r2SCAN gives O4 Sn1 V1 in #31 (remark: without LO-TO splitting) a highest phonon wavenumber at q = 0 (without LO–TO splitting) of 760 1/cm. r2SCAN+SOC predicts that Ag3 Ba2 In3 Sr1 Y3 in #44 has a density of electronic states g(E) within roughly 0.4 eV on either side of the Fermi level of 0.651 states/eV per atom.